Formula; Symmetry; Case; Method; Remark; Result
F-terminated monoclinic HfO₂(001) (7.6 bridging F/nm²); -; C atom (bonded to 3 H and Si, and to Hf of the surface) of intact adsorbed SiMe3(NHSiMe3), coverage 0.95 × 10¹⁴ cm⁻²; PBEsol ΔSCF on r2SCAN+rVV10 geometries; "its lab check passed, but had no case like this; one of several forms of this termination; the surface is metastable, as it has a lower form"; core-level C 1s binding energy (from the vacuum level of the adsorbate-free surface, calibrated to one measured line) 289.55 eV
amorphous In-Ga-Zn oxide (In:Ga:Zn = 3:2:1); -; Ga atom (bonded to 4 O at 1.84 to 1.94 Å), defect-free, quenched sample 3; r2SCAN with semicore states; "such values missed their lab check; a learned potential made the glass"; quadrupole coupling C_Q of ⁷¹Ga 14.5 MHz
gas-phase ligand exchange Ir(Me-amd)(CO)2 + Al(CH3)3 → Ir(CH3)(CO)2 + Al(Me-amd)(CH3)2; -; Me-amd: N,N'-dimethylacetamidinate; ωB97M-V//ωB97X-D3(BJ); -; "Eckart tunneling factor at the highest transition state (100 °C) 1; Eckart tunneling factor at the highest transition state (200 °C) 1; Eckart tunneling factor at the highest transition state (300 °C) 1; Eckart tunneling factor at the highest transition state (400 °C) 1"
H₂ on Cl-precovered Ir(111) (7.8 Cl/nm²); -; surface cell area 1.03 nm²; r2SCAN+rVV10//rev-vdW-DF2; "the same calculation in rev-vdW-DF2 missed its lab check on clean surfaces; the search may have missed a lower arrangement of the layer; it binds differently on the clean surface"; change in adsorption energy from the clean surface (positive if weaker) -0.31 eV
H-covered Si₀.₅Ge₀.₅(100) surface (2×1, 1 H on each dimer atom); -; etch step (*GeH)(*Si)2SiH + F2(g) → (*Si)2SiHF + *GeHF (F2 breaking the Si-Ge dimer bond), silicon atom with starting bonds of 1.49 Å to hydrogen, 2.35 and 2.36 Å to silicon and 2.46 Å to germanium, losing the 2.46 Å bond, 1.22 nm² simulation cell; rev-vdW-DF2//r2SCAN+rVV10; "not checked against measurements; one random arrangement of the alloy"; reaction energy (from the separated reactants to the product) -6.76 eV
clean C54 TiSi₂(001) surface; -; "O atom (in C6O5W; bonded to C; O-C 1.15 Å; one of 2 alike) of reacted W(CO)6 (split into C6O5W (on Si and Ti) and O (on Si and Ti)), coverage 0.64 × 10¹⁴ cm⁻²"; RPBE ΔSCF on r2SCAN+rVV10 geometries; "its lab check passed, but had no case like this; the thin slab distorts; the surface is metastable, as it has a lower form; other products may be lower; a charge-transfer final state, so the main line may lie higher"; core-level O 1s binding energy (from the Fermi level, calibrated to one measured line) 532.68 eV
cubic ScAl; Pm3̄m; -; PBEsol on r2SCAN geometries; -; formation energy -0.5 eV/atom
amorphous GaZnO_x (Ga/Zn = 2/1); -; O atom (neighbours Ga at 1.82 Å (which has 4 O), Ga at 1.89 Å (5 O), Zn at 2.09 Å (4 O)), defect-free, melt-quenched sample 3, broadened by 1 eV, energy scale aligned to the experimental peak of ZnO; r2SCAN with half a core hole; "such values missed their lab check; a learned potential made the glass"; "onset of the O K-edge absorption (where the cross-section reaches 0.25 Mb) 532.21 eV; centroid of the O K-edge absorption (over 528 to 548 eV) 539.38 eV; peak energy of the O K-edge absorption (1st of 4 peaks) 534.5 eV; peak energy of the O K-edge absorption (2nd of 4 peaks) 539.3 eV; peak energy of the O K-edge absorption (3rd of 4 peaks) 542.6 eV; peak energy of the O K-edge absorption (4th of 4 peaks) 547.3 eV"
ZrS₂/CuGaP₂Se₆ heterostructure (monolayer on polar monolayer); -; commensurate √3×√3/1×1 stack, 30° relative rotation, matching strain applied to the polar layer, its dipole moment directed towards ZrS₂, which faces its copper side; rev-vdW-DF2; "not checked against measurements; sensitive to the choice of valence shells"; "interlayer binding energy 19.87 meV/Å²; interlayer spacing between the facing atomic planes 3.070 Å"
La-substituted polar orthorhombic Hf₀.₇₅Zr₀.₂₅O₂ with La on 6.25% of cation sites and 1.56% of the O sites vacant to compensate it; -; zero stress, one Hf₂₃Zr₇La₂O₆₃ SQS supercell, coherent switching path through the t-phase; DFT (r2SCAN); "not checked against measurements; the tetragonal structure is distorted"; "switching barrier 57.4 meV per formula unit; energy of the reversed state relative to the start, with the dopants left in place 44.5 meV per formula unit; spontaneous polarization (half the charge switched along c) 45.9 μC/cm²"
Ni(CO)₃ + PH₃ → NiH(PH₂)(CO)₃ (gas phase, oxidative addition); -; -; ωB97M-V//ωB97X-D3(BJ); "this method missed its lab check on activation energies; a far lower saddle may exist"; transition-state enthalpy at 298 K (relative to the separated reactants, singlet path, step 2 of 2) 117.4 kJ/mol
one adsorbed Hf atom on an Re(0001) substrate; -; -; DFT-PBEsol; the same calculation in r2SCAN+rVV10 missed its lab check on metal adatoms; adsorption energy from the free atom (negative if bound) -7.196 eV
clean a-InGaZnO₄; -; "band of the rock of CH3 bonded to Ga (mixed with the rock of CH3 bonded to Al; 2 modes per cell) at the reacting site before the step AlMe2* → AlMe* + Me* (earlier: AlMe3 monomer dissociates at its bond to Me), cell area 1.2 nm²"; r2SCAN+rVV10; "such values missed their lab check in r2SCAN+rVV10; one small patch, and a learned potential made the glass"; "harmonic wavenumber (intensity-weighted mean) 750 cm-1; harmonic wavenumber with D in place of H 573 cm-1"
stepped Ru(101̄5) slab with one Mg-for-Ru substitution in its topmost atomic plane; -; -; BEEF-vdW on rescaled rev-vdW-DF2 geometries; the same calculation in rev-vdW-DF2 missed its lab check on pure metals; "substitution energy (Mg taken from solid Mg, Ru returned to solid Ru) -1.29 eV; segregation energy (from the like site 3.9 Å deep, negative if this site is favored) -1.70 eV"
bixbyite yttrium(III) oxide; -; O vacancy adjacent to Al on the Y site, charge -2, on the Y site with 6 O at 2.25 to 2.33 Å, atom: Al with 2 O at 1.83 Å, part of the defect; HSE06 ΔSCF on r2SCAN geometries; such values missed their lab check, which had only other elements; core-level Al 2p binding-energy shift (relative to Al on Y's site at charge 0) -2.52 eV
RuCl₄* → RuCl₃* + Cl* on the Al-terminated RuAl(100) surface with 4.7 C₂H₅/nm² preadsorbed; -; surface cell area 1.07 nm²; optB88-vdW//rev-vdW-DF2; "the same calculation in rev-vdW-DF2 missed its lab check on clean surfaces' barriers; the barrier may be too high, as the path starts above the reactants' lowest state; the layer rearranges into a higher form than its reference, and a lower one may exist"; "energy of the transition state relative to the gas-phase reactant -3.88 eV; energy of the transition state less that on the clean surface, both relative to the gas 2.59 eV"
AlN(10-10), with one OH on each top Al and one H on each top N; -; Ti atom (bonded to 4 Cl, and to 2 O of the surface) of intact adsorbed TiCl4, coverage 1.08 per nm²; r2SCAN ΔSCF on r2SCAN+rVV10 geometries; "not checked against measurements; the surface is metastable, as it has a lower form; less sure for a transition metal in a compound"; initial-state part of the Ti 2p3/2 shift (relative to Ti bonded to 4 Cl in gaseous TiCl4) -0.55 eV
amorphous oxide with a metal composition of In:Ga:Zn = 3:1:2; -; "metal with a share of the trapped electrons at interstitial H (charge -1; with two electrons trapped on metals)"; r2SCAN ΔSCF; "not checked against measurements; a learned potential made the glass; most sites may ionize in a larger cell; some sites include a lasting rearrangement of the glass; most sites are probably less stable than at charge +1"; scatter (1σ) of the core-level Ga 2p binding-energy shift (over 7 sites where that is Ga) 0.27 eV
amorphous oxide with a metal composition of In:Ga:Zn = 3:1:1; -; "O atom (bonded to 2 In and 1 Ga; 3.96 Å from the defect) at an O vacancy with one H 2.9 Å away (charge -1; as H on metal; the missing O was bonded to 2 In, 1 Ga and 1 Zn; the metals nearest to the vacant site are In at 1.4 Å, Ga at 1.7 Å, In at 2.5 Å, Zn at 2.5 Å and In at 3.6 Å)"; LAK on r2SCAN geometries; "such values missed their lab check; a learned potential made the glass; metals trap two of the electrons, and in HSE06 such forms are almost never as stable as charge +1"; quadrupole coupling C_Q of ¹⁷O 4.82 MHz
magnesium aluminum oxide spinel; -; Ca on the Mg site; r2SCAN with HSE06 band edges + a polaron self-interaction correction; -; "zero phonon line (electron capture at charge +1) 6.19 eV; relaxation energy (electron capture at charge +1) 1.14 eV; mean phonon energy (electron capture at charge +1) 85 meV; lower bound on the Huang Rhys factor (electron capture at charge +1) 13.5; classical barrier to nonradiative capture (electron capture at charge +1) 5.57 eV; emission width at 300 K (electron capture at charge +1) 0.76 eV"
amorphous oxide with a metal composition of In:Ga:Zn = 2:1:1; -; "O atom (bonded to 2 In and 1 Ga; 2.51 Å from the defect) at an O vacancy holding one H (charge -1; as H on metal; the missing O was bonded to 1 In, 1 Ga and 1 Zn; nearest metals Ga at 1.5 Å, In at 1.9 Å, Zn at 2.4 Å, Ga at 3.4 Å and Ga at 3.6 Å)"; DFT (r2SCAN); "not checked against measurements; a learned potential made the glass; it may ionize in a larger cell; metals trap two of the electrons, and in HSE06 such forms are almost never as stable as charge +1; without the cell's charged background, about 0.2 eV higher per unit of positive charge; with the core hole its sign may differ"; "initial-state O 1s binding-energy shift (relative to its element's mean in the defect-free film) -0.06 eV; initial-state O 1s binding-energy shift (relative to the same atom without the defect) -0.15 eV"
AlSb:Mg (F-43m, N_Mg = 2.7×10²⁰ cm⁻³, 1.56% of Al sites); -; periodically arranged neutral impurities, cell dimensions from r2SCAN+rVV10 for the undoped crystal, no spin-orbit interaction; DFT (r2SCAN); not checked against measurements; "energy of the conduction valley at L relative to the band edge (undoped host) 0.229 eV; change on doping in the energy of the conduction valley at L relative to the band edge -0.001 eV; energy of the conduction valley at Γ relative to the band edge (undoped host) 0.626 eV; change on doping in the energy of the conduction valley at Γ relative to the band edge -0.012 eV"
zinc-blende aluminium arsenide; F4̄3m; diffusion of Al-site Zn via Al vacancies, path: the lowest for long-range travel, charge -4; DFT (r2SCAN); "the pair may not be bound; a rival form or path lies close; not checked against measurements"; "migration volume (positive if pressure raises the barrier) -1.0 Å³; slope of the migration barrier with tensile biaxial strain in the (001) plane (minimum over orientations) -40 meV/%; slope of the migration barrier with tensile biaxial strain in the (001) plane (maximum over orientations) 93 meV/%; slope of the migration barrier with tensile strain under uniaxial stress along [110] (minimum over orientations) -24 meV/%; slope of the migration barrier with tensile strain under uniaxial stress along [110] (maximum over orientations) 57 meV/%"
a-Al₂O₃ (7.2 OH/nm²); -; "surface O atom (bonded to 3 Al; accepting an H bond from O; 2.9 Å below the adsorbate-free surface's top heavy atom) beside the adsorbed product of the step O-H* + TiCl4 → O-TiCl3* + HCl, coverage 0.90 × 10¹⁴ cm⁻²"; r2SCAN+rVV10; "one small patch, and a learned potential made the glass; the surface is metastable, as it has a lower form; the product may have lower forms"; "shortest bond length O-Al 1.79 Å; longest bond length O-Al 1.94 Å; hydrogen-bond length from H to its acceptor (accepted from O) 1.56 Å"
hexagonal boron nitride; P6₃/mmc; layered hexagonal form, shear on (0001) in [21̄1̄0], remaining stress components zero; rev-vdW-DF2; -; true shear stress (at 14% shear strain) 0.32 GPa
aqueous [As(PO4)(OH)2]²⁻; -; "trigonal pyramidal, singlet, ligand bound by 1 phosphoryl O; ligand, in any protonation state: phosphate"; B3LYP-D4/C-PCM with 12 explicit outer waters; -; "mean bond length from As to the ligand's phosphoryl O 1.830 Å; mean bond length from As to hydroxide 1.824 Å; number of hydrogen bonds donated to the outer waters 0.00; number of hydrogen bonds accepted from the outer waters 10"
clean W(110); -; "Cl atom (bonded to Zr, and to W of the surface; one of 3 alike) of intact adsorbed ZrCl4, coverage 0.88 × 10¹⁴ cm⁻²"; r2SCAN ΔSCF on r2SCAN+rVV10 geometries; "its lab check passed, but had no case like this; partly dissociated, with a bond stretched by over 18%"; core-level Cl 2p3/2 binding energy (from the Fermi level, calibrated to one measured line) 198.91 eV
hydroxylated (0001) slab of wurtzite ZnO (bridging OH: 5.6 nm⁻²); -; "surface Zn atom (bonded to 5 O; 1.1 Å below the adsorbate-free surface's top heavy atom; one of 2 alike) beside intact adsorbed SiMe3(NMe2), coverage 0.92 × 10¹⁴ cm⁻²"; PBEsol ΔSCF on r2SCAN+rVV10 geometries; "its lab check passed, but had no case like this; the slab has an unscreened polarization field; the slab's own field lowers the top's lines by roughly 0.2 eV against the substrate's; a bond of the surface opens"; core-level Zn 2p3/2 binding-energy shift (relative to the substrate's own line) 0.10 eV
As substituting for Si at the Σ9 (221)[1-10] symmetric tilt grain boundary in diamond-cubic Si; -; q = 0, 1 solute atom per 1.33 nm²; DFT-PBEsol; "not checked against measurements; a carrier is delocalized, so it depends on the cell's size"; segregation energy from a substitutional site in bulk Si (negative if bound) (most stable site) -0.16 eV
zinc-blende GaAs; F-43m; interstitial Mn, charge +2, 5 unpaired electrons; DFT-PBEsol; -; on-site force constant of Mn (in any direction) 5.5 eV/Å²
H_i in a-In-Zn-O (In:Zn = 2:1); -; S6 (168-atom structural model); HSE06 + transition-state theory with r2SCAN prefactors; "a learned potential made the glass; the activation energy is too high, to judge by measurements; corrected for the glass's own relaxation"; activation energy of the defect's diffusivity (charge +1, 100 to 400 °C) 0.88 eV
NiSi; Pnma; Rh migration by the vacancy mechanism, starting from Rh on Si's site and a vacancy of Si, whose lowest pair has Rh moved to Ni's site, axes b < a < c; PBEsol on r2SCAN geometries; "not checked against measurements; may not be converged with the cell's size; the host rearranges differently round the pair and the lone vacancy"; solute-vacancy binding energy (positive if they attract) 0.57 eV